Calculated properties

We ran r2SCAN meta-GGA on the Nd-Au-In compound NdAuIn [P-62m] and found that its reflectance (450 nm) is 51 %, its reflectance (550 nm) is 51 %, its reflectance (633 nm) is 56 % and its reflectance (650 nm) is 55 %.
We ran r2SCAN meta-GGA on Li2IrPtCd2In2 [P-4m2] and found that its reflectance (450 nm) is 41 %, its reflectance (550 nm) is 51 %, its reflectance (633 nm) is 66 % and its reflectance (650 nm) is 69 %.